## perovskite-type GdScO3, film orientation: (001), biaxial strain: -3%, space group: P21/m, axes: pseudocubic with a ≤ b, single domain, fixed strain, 0 K
DFT-PBEsol results
remark: not checked against measurements
secant permittivity along the film normal between ±1 MV/cm: 32.5
electric-field-induced polarisation normal to the film plane at 1 MV/cm: 2.79 μC/cm²
out-of-plane energy storage density at 1 MV/cm: 1.39 J/cm³

## amorphous Al2O3 with 7.2 OH per nm², MoCl5 adsorbed on a full inhibitor layer of ethanethiol (bound by EtSH + OH* → C2H5S* + H2O; 4.5 per nm²), 1.11 nm² cell, gas at 10 Pa
transition-state theory on r2SCAN+rVV10 results
remark: not checked against measurements; one patch of a glass that a learned potential made; the slab has a lower form; with estimated vibrations
base-10 logarithm of the equilibrium fractional coverage of the intact adsorbate at 400 °C, without reactions: -7.2

## single ruthenium atom on the (100) face of copper
transition-state theory on RPBE with r2SCAN+rVV10's prefactor results
remark: the same calculation in r2SCAN+rVV10 missed its lab check on barriers; the prefactor is assumed, and may be tenfold off
exchange rate per path with a surface atom at 25 °C: 250 s⁻¹
exchange rate per path with a surface atom at 100 °C: 28000 s⁻¹
exchange rate per path with a surface atom at 250 °C: 6.1e+06 s⁻¹
exchange rate per path with a surface atom at 400 °C: 1.2e+08 s⁻¹

## pair of neutral Ti and Rb atoms in vacuum, lowest-energy state found, with respect to the isolated atoms
scalar-relativistic LDA results
remark: not checked against measurements
potential energy of interaction with the atoms 1.2 Å apart: 56.38 eV
potential energy of interaction with the atoms 1.3 Å apart: 37.83 eV
potential energy of interaction with the atoms 1.4 Å apart: 25.23 eV
potential energy of interaction with the atoms 1.5 Å apart: 16.70 eV
potential energy of interaction with the atoms 1.6 Å apart: 10.92 eV
potential energy of interaction with the atoms 1.8 Å apart: 4.371 eV